Calculated properties

monoclinic PdF₅ in C2/c by rev-vdW-DF2 → lattice constant a 9.304 Å, unit-cell parameter b 4.848 Å, c-axis lattice parameter 7.079 Å, theoretical density 4.492 g/cm3, mean NN distance 1.897 Å, lattice angle β of the conventional cell 111.2 degrees
rhombohedral Ca₂LaN₂ in R3̄m, (112̄0) face, 5.5 Å thick layer by GGA-PBEsol → work function 2.3 eV
monoclinic ordered HfSSe₀.₅Te₀.₅ in Pm, sheet, 1L by r2SCAN+D3(BJ) → mean NN distance 2.612 Å, z_max − z_min of the atomic positions 3.456 Å, lattice constant a 3.745 Å, unit-cell parameter b 6.456 Å
Ta2WMo3N4 in P4mm by HSE06 hybrid DFT (remark: doubtful: it includes the strain energy of another functional's geometry) → ΔEf -0.6 eV per atom
orthorhombic ordered Mg₀.₄Cd₀.₆Te in Imm2, (100) face, 4.6 Å thick layer by r2SCAN meta-GGA → electron affinity 3.1 eV
tetragonal Hf₅NbFe₄ in P4/mmm, (101) face, 12.2 Å thick layer by N12 (remark: doubtful) → electronic DOS in a window of about ±0.2 eV centered on the Fermi energy 0.842 states/eV per atom
monoclinic Li₄ZnN₂ in C2/m by GGA-PBEsol → strong-absorption edge at α = 10 × 10⁴ cm⁻¹ 2.421 eV, R(589 nm) 25.00 %, real part of the complex refractive index at 589 nm 2.999, imaginary part of the refractive index at 589 nm 0.030, real part of the complex refractive index at 193 nm 1.341, imaginary part of the refractive index at 193 nm 1.103
Cd3HgSe4 in Pmc21 by PET-OMAD-S (machine-learned potential) → ΔEf -0.5 eV per atom